GGA-PBEsol run on Rh3CoGa4 (space group P4/mmm), (110) surface, 10.5 Å film finished: surface formation energy = 1.49 J m⁻²
HSE run on YCo2BGe (space group I4mm), (100) surface, 7.4 Å film finished: mean density of states in a window of roughly ±0.2 eV centred on E_F = 0.299 states/eV per atom